With PBEsol, we obtain for diffusion of the Co vacancy along the coincidence interface of Si-terminated CoSi2(111) with bcc Ta(110) (matched at 5:8 surface cells, rotated by 24.7°, Ta strained by 0.5% and -1.5%) (remark: the same calculation in r2SCAN missed its lab check; an idealized interface) a ΔE_seg (reference: same defect in bulk CoSi₂, negative = segregation favored) of -1.10 eV.
Calculations on the point defect Au_{Ni} in B2 nickel monoaluminide with RPBE (remark: not checked against measurements) yield a defect relaxation volume of 9.0 Å^3, a strain derivative of the formation energy under tensile biaxial strain in the (001) plane of -58 meV/% and a formation energy change per unit tensile strain under [100] uniaxial stress of -18 meV/%.
Calculations on methoxo(methyl)bis(methylcyclopentadienyl)hafnium adsorbed on a full inhibitor layer of aniline (bound by aniline → C6H6N* + ½ H2; 2.0 per nm²) on W (110), bare (1.48 nm² cell, gas at 10 Pa) with transition-state theory on r2SCAN+rVV10 (remark: not checked against measurements; with estimated vibrations) yield a log10 of the equilibrium fractional coverage of the molecular (non-dissociated) precursor state at 250 °C, ignoring its reactions of -4.9.
With ωB97M-V//ωB97X-D3(BJ), we obtain for gaseous AsH2(NMe2) (name: (dimethylamino)arsine) (remark: the ion is at best metastable) an As 4p character of the added electron's orbital in the geometry-optimised anion of 58 %, a N 2p character of the added electron's orbital in the geometry-optimised anion of 23 %, a H 1s character of the added electron's orbital in the geometry-optimised anion of 5 %, a N 2s character of the added electron's orbital in the geometry-optimised anion of 4 %, a weight of the relaxed anion's excess-electron orbital outside the span of the occupied free-atom shells of 9 % and a r_rms of the extra electron's orbital in the relaxed anion of 2.4 Å.
With r2SCAN on HSE06 geometries, we obtain for a vacancy of Zr in HfZrO4 [Pc] (polar orthorhombic phase, Hf and Zr in alternate (001) planes, charge -1, spin 1/2, about C1 symmetry, nucleus: Hf with 7 O at 2.06 to 2.38 Å, 3.23 Å from the atom with the most spin) (remark: the state is in doubt) a site spin magnetisation (Voronoi-cell integration) of -0.003 electrons.
With PBEsol on r2SCAN geometries, we obtain for the point defect Ni_{Ta} in tantalum nitride [P6̄m2, hexagonal] (remark: not checked against measurements) a solution energy of Ni relative to bulk Ni and bulk Ta of 3.43 eV.
With r2SCAN-D4/SMD//B3LYP-D4, we obtain for Si-C bond breaking by OH⁻ in the water-solvated SiF₃-CH₃ cluster model of a low-permittivity organosilicate (2 further explicit waters, etchant at 1 mol/L, associative path) (remark: this method missed its lab check) a Gibbs free energy barrier at 25 °C (largest rise from the reactants or any preceding minimum) of 127.9 kJ mol⁻¹ and a log10 of the pseudo-first-order Eyring rate constant per bond in s⁻¹ at 25 °C and 1 mol/L etchant of -9.6.
Calculations on a C atom (in C7H9Ru; bonded to H, 2 C and Ru; one of 4 alike) of the adsorbed product of the step O-H* + Ru(EtCp)2 → O-Ru(EtCp)* + EtCpH on hydroxylated (0001) surface of α-Al₂O₃ with a bridging OH density of 15.3 nm⁻² (coverage 0.73 per nm²) with r2SCAN on r2SCAN+rVV10 geometries (remark: the product may have lower forms) yield a Bader charge on C in the ground state of -0.13 e, a Bader charge on C in the core-hole state, including the charge of the hole of -1.18 e, an increase in the adsorbate's Bader electron population with the core hole (an overestimate of the charge transfer) of 0.22 and a max–min spread in initial-state C 1s chemical shifts among like atoms of 0.32 eV.
Calculations on a surface O atom (bonded to 2 Si, and to Hf of the adsorbate; 1.5 Å below the adsorbate-free surface's top heavy atom; one of 2 alike) beside intact adsorbed HfBr4 on CH₃-terminated amorphous SiO₂ (4.1 Si-CH₃ nm⁻²) (coverage 0.69 per nm²) with r2SCAN on r2SCAN+rVV10 geometries (remark: one small patch, and a learned potential made the glass) yield a Bader charge on O in the ground state of -1.61 e, a Bader charge on O in the core-hole state, including the charge of the hole of -0.93 e and a max–min spread in initial-state O 1s chemical shifts among like atoms of 0.29 eV.
Calculations on an In atom (bonded to 6 O; 3.95 Å from the defect) at interstitial H (charge -1; as H on metal; nearest metals Zn at 1.6 Å, Zn at 1.7 Å, In at 3.2 Å, In at 3.2 Å and Ga at 3.3 Å) in amorphous InGaZnO4 with r²SCAN (remark: such values missed their lab check, which had only other elements; a learned potential made the glass; usually not the lowest form at this charge; the sign means little, as η is near 1) yield a ¹¹⁵In quadrupolar coupling constant C_Q of 84 MHz and an asymmetry parameter of the nuclear quadrupole interaction of 0.99.
Calculations on the reaction HBr* → Br* + H* on Si/Ti-terminated C54-TiSi2(131) (axes a < b < c) with r2SCAN+rVV10//rev-vdW-DF2 (remark: not checked against measurements) yield a reaction energy for separately adsorbed reactants and products of -2.20 eV.
Calculations on the reaction O-H* + Si(nPr)(OMe)3 → O-Si(nPr)(OMe)2* + MeOH (Si(nPr)(OMe)3 = trimethoxy(propyl)silane) on amorphous Ta2O5 with 4.7 OH per nm² (1.27 nm² cell) with optB88-vdW//r2SCAN+rVV10 (remark: r2SCAN+rVV10 missed its lab check on barriers; one patch of a glass that a learned potential made; the saddle may be that of another motion; the slab has a lower form) yield an activation energy from the adsorbed state of 1.14 eV and a TS energy relative to separated reactants of -0.57 eV.
Calculations on oxygen vacancy near the interface of (0001)-oriented Al₀.₂₅Ga₀.₇₅N with Al₂O₃ (1.1 Å into the amorphous Al2O3 from interface 2, the N face, (000-1), of Al0.25Ga0.75N against Al2O3) with HISS (remark: one site in one model; a metastable level in HSE06; the defect moves or rebonds away from this site; the same calculation in HSE06 missed its lab check) yield a defect transition level (+1/0) above E_V of Al₀.₂₅Ga₀.₇₅N of 1.94 eV.
With HISS + one-dimensional multiphonon theory with HSE06 coupling, we obtain for the point defect N_{O} in wurtzite zinc oxide [P6₃mc, hexagonal] (net spin 2 μB at charge +3 and 1 μB at charge +2) (remark: one charge is never the lowest (negative U); from an extrapolated curve; other routes probably dominate; such values missed their lab check badly, and real capture can be far faster) a direct multiphonon electron capture cross-section at 300 K, charge state +3 of 1.6e-15 cm².
With one-shot HSE06 on r2SCAN+rVV10 orbitals and geometries, we obtain for a free-standing (101) film of 5 cation layers cut from tetragonal (P42/nmc) HfO2 (indexed on a 3.6 × 3.6 × 5.2 Å cell, with 1 H2O taken up on each face per 45 Å² cell) (remark: not checked against measurements) an energy above the monoclinic bulk (space group P21/c), with H₂O referenced to the free molecule at 0 K of 324.7 meV per cation and an E_rel of the parent crystal (reference: bulk monoclinic P21/c) of 155.5 meV per cation.
Calculations on C on Si's site in beta-Si3N4 [P63/m] (charge -2, C1 symmetry, atom: the defect's C, with 3 N and 1 Si as neighbours) with r²SCAN (remark: the defect has a further local mode, which wasn't calculated) yield a highest single-atom vibrational wavenumber with all other atoms frozen of 842 cm^-1, a second-highest vibrational wavenumber from the single-atom partial Hessian (all other atoms frozen) of 725 cm^-1 and an Einstein wavenumber along the softest principal axis (all other atoms fixed) of 684 cm^-1.
With B2GP-PLYP-D3(BJ)//ωB97X-D3(BJ), we obtain for the gas-phase dissociative electron attachment e⁻ + Hf(SiMe3)Cl3 → HfCl3⁻ + SiMe3 (remark: not checked against measurements) a thermodynamic threshold (T = 0 K) of 1.47 eV.
Calculations on Fᵢ-F_{N} in wurtzite gallium nitride (in its lowest form at each charge) with HSE06 (remark: not checked against measurements) yield a charge-state +1 relaxation volume, Fermi level pinned to the valence band edge of 13.2 Å^3, a defect relaxation volume in charge state +1 at E_F = E_CBM of 19.3 Å^3, a sensitivity of the defect formation energy to biaxial tensile strain in the (001) plane, charge state +1, electron chemical potential at the VBM of -297 meV/%, a strain derivative of the defect formation energy for uniaxial stress along [100] (tensile strain positive), charge state +1, E_F at the VBM, minimum over defect orientations of -136 meV/% and a max. dE_f/dε over orientations (uniaxial stress ∥ [100], tensile ε > 0, q = +1, E_F = E_VBM) of -79 meV/%.
With LDA, we obtain for anatase TiO2 with 1 Ca for Ti and 1 O vacancy in 16 formula units (lowest arrangement found, stress-free, space group Pm, the ideal anatase cell's axes a ≤ b) (remark: the same calculation in r2SCAN+rVV10 missed its lab check; functionals give different space groups; the cell is polar, so this may be a frozen ferroelectric's response) an a-axis soft-mode frequency of 146 cm^-1, a frequency of the b-polarised soft phonon of 38 cm^-1, an ω_soft (E ∥ c) of 316 cm^-1, a Δε_soft/ε_ion along a of 0.23, a ratio of the soft-mode dielectric strength to the ionic permittivity along b of 0.58 and a fraction of the c-axis ionic permittivity due to the soft mode of 0.21.
With rev-vdW-DF2//r2SCAN+rVV10, we obtain for the reaction [C4H9S]* + MoOF4 → F* + [C4H9S]MoOF3* at a full inhibitor layer of butanethiol (bound by BuSH → C4H9S* + ½ H2; 5.9 per nm²), less one molecule per cell, on Mo (110), bare (1.54 nm² cell) (remark: not checked against measurements) a ΔE_rxn (separated reactants → adsorbed products) of -2.91 eV and a ΔE_rxn (separated reactants → separated products) of 1.32 eV.
With r2SCAN+rVV10//rev-vdW-DF2, we obtain for the reaction EtCpH* → (EtCp)* + H* on Si-terminated IrSi(011) (axes b < a < c) (EtCpH: 1-ethylcyclopentadiene) (remark: the same calculation in rev-vdW-DF2 missed its lab check) a forward activation barrier from the adsorbed reactant of 0.72 eV and an apparent activation energy relative to the gas-phase reactant of -1.66 eV.
Calculations on AP-stacked bilayer SnS₂ along the sliding path from AbC AcB to AbC BaC (at -4% biaxial strain, sites lettered from the bottom, anions in capitals) with LDA (remark: the same calculation in r2SCAN+rVV10 missed its lab check) yield a FK-model width of a shear domain boundary of 3.85 nm.
Calculations on an O atom (bonded to 2 Si at 1.62 Å with an angle of 135°; 2.0 Å from the defect's centre; 3.0 Å into the amorphous SiO2 from the interface) at a Si dangling bond (backed by three O) with added F (charge 0; 3.9 Å into the amorphous SiO2 from the interface) in a stack of Si(001) with an overlayer of SiO₂ (model 3) with r2SCAN ΔSCF on HSE06 geometries (remark: atoms' shifts narrowly missed their lab check; one small model of the interface) yield a ΔBE(O 1s) vs. the interior mean of defect-free amorphous SiO₂ of 0.07 eV.
With r2SCAN-D4//PBE0-D3(BJ), we obtain for the gas-phase reaction [Ga(SiH3)3]2 → 2 Ga(SiH3)3 (remark: not checked against measurements) a 298 K dissociation enthalpy of 109.4 kJ mol⁻¹.
Calculations on the elementary step SiI₂* + * → SiI* + I* on TaSi₂(101̄2) with Si termination with harmonic transition-state theory on RPBE//rev-vdW-DF2 (remark: the surface itself rearranges) yield a lg(k_rev/s⁻¹) at 300 °C, site-normalised, unit coverages of 6.4.
Calculations on the gas-phase ion-pair formation e⁻ + GeH3Me → GeH3⁺ + CH3⁻ + e⁻ with PBE0-D3(BJ)//ωB97X-D3(BJ) (remark: not checked against measurements) yield a thermodynamic threshold (T = 0 K) of 11.33 eV.
With HSE06, we obtain for V_{F}-O_{F} in calcium fluoride [Fm3̄m, cubic] (in the lowest form on its migration path) (remark: not checked against measurements) a relaxation volume ΔV_rel of the 0 charge state of 1.3 Å^3.
Calculations on a Mo atom (bonded to 5 C, and to 4 Ru of the surface) of intact adsorbed Mo(C6H6)2 on bare (0001)-oriented ruthenium surface (coverage 0.99 per nm²) with RPBE ΔSCF on r2SCAN+rVV10 geometries (remark: not checked against measurements; partly dissociated, with a bond stretched by over 18%; at best metastable, as a reacted form is lower; less sure for a transition metal in a compound) yield a molybdenum 3d5/2 core-electron binding energy shift (ΔCEBE) from Mo bonded to 12 C in gaseous Mo(C₆H₆)₂, after addition of the work function of the surface without adsorbate of 0.19 eV.
Calculations on S on F's site in rhombohedral YOF [R-3m] with DD-RSH-CAM yield a d_NN(S–O) at q = +5 of 1.52 Å, an off-center distance of the S dopant, charge state +5 of 2.25 Å, a d_NN(S–O) at q = +1 of 1.69 Å, an off-center distance of the S dopant, charge state +1 of 0.69 Å, a d_NN(S–Y) at q = -1 of 2.53 Å and an off-center distance of the S dopant, charge state -1 of 0.11 Å.
With PBEsol ΔSCF on HSE06 geometries, we obtain for a Hf atom (bonded to 6 O at 1.94 to 2.58 Å; 2.3 Å from the defect's centre; 1.0 Å into the monoclinic HfO2 from the interface) at an O vacancy (charge 0; 2.6 Å into the monoclinic HfO2 from the interface) in a stack of monoclinic HfO2(001) on amorphous SiO2 (remark: atoms' shifts narrowly missed their lab check; one small model of the interface; the frozen core made Hf's shifts 21% too large in test molecules) a change in the same atom's Hf 4f binding energy on introducing the defect of -0.40 eV, a Hf 4f core-level shift in the initial-state approximation, with respect to the same atom in the absence of the defect of -0.03 eV and a final-state relaxation contribution to the Hf 4f BE shift vs. the same atom with no defect of -0.37 eV.
Calculations on an O vacancy filled by one H in amorphous In-Ga-Zn oxide, In:Ga:Zn atomic ratio 3:1:2 (mean over sites, Fermi level at the conduction band minimum, against ½O2 and ½H2) with HSE06 (remark: a learned potential made the glass; not checked against measurements; some of its traps are shallow in r2SCAN, and may ionise in a larger cell) yield an E_f (q = -1) of 4.72 eV.
Calculations on the point defect B_{Al} in magnesium aluminate spinel [Fd3̄m, cubic] with r²SCAN (remark: this charge state isn't settled) yield a boron Bader net charge at a total defect charge of +3 of 2.43 e, a boron Bader net charge at a total defect charge of 0 of 2.43 e and a boron Bader net charge at a total defect charge of -2 of 0.86 e.